compound, case, method, remark, log10 of the Ru(0001)/HfO₂ uptake rate ratio at 150 °C, log10 of the Ru(0001)/HfO₂ uptake rate ratio at 250 °C
bare Ru(0001) vs. a-HfO₂ (6.7 OH/nm²), "initial uptake of HfI4 after the inhibitor butylphosphonic acid (100 Pa; a full layer wherever it stays), P_prec = 10 Pa", transition-state theory on r2SCAN+rVV10 (no better than guessing on published processes), "this method missed its lab check on sticking probabilities; first steps on ideal surfaces, not a film's selectivity; one patch of a glass that a learned potential made; this approach missed its lab check on selectivity; uptake on HfO2 is rough; uptake on Ru(0001) may be too low", -44.4, -35.8